{"formula": "the gas-phase reaction Hf(CH3O)(MeCp)2(CH3) + C6H5OH → Hf(OC6H5)(CH3O)(MeCp)2 + CH4", "case": "second reactant: a molecular model of a phenolic hydroxyl; surface modeled: an oxidised carbon mask, or a resist", "xc": "PBE0-D3(BJ)//ωB97X-D3(BJ)", "remark": "not checked against measurements", "enthalpy of reaction at 298 K [kJ/mol]": -172.5}
{"formula": "gas-phase reaction Si(CH3)3(N(CH3)2) + Si(OH)(NH2)3 → Si(CH3)3(OSi(NH2)3) + HN(CH3)2", "case": "second reactant: a molecular model of a silanol on nitride; surface modeled: silicon nitride", "xc": "PBE0-D3(BJ)//ωB97X-D3(BJ)", "remark": "not checked against measurements", "enthalpy of reaction at 298 K [kJ/mol]": -67.5}
{"formula": "gas-phase ligand exchange Rh(C2H4)2Cp + Al(CH3)3 → Rh(C2H4)2(CH3) + Al(CH3)2Cp", "xc": "PBE0-D3(BJ)//ωB97X-D3(BJ)", "remark": "not checked against measurements", "enthalpy of reaction at 298 K [kJ/mol]": 120.8}
{"formula": "gas-phase reaction RuCpEt(CO)2 + SiH4 → RuCpH(CO)2 + SiH3Et", "xc": "r2SCAN-D4//PBE0-D3(BJ)", "remark": "not checked against measurements", "reaction enthalpy at 298 K [kJ/mol]": -59.5}